- Zr2Nb6Mn9Be2 [P-6m2, no. 187], (0001) surface plane: r2SCAN meta-GGA surface energy σ 2.55 J m-2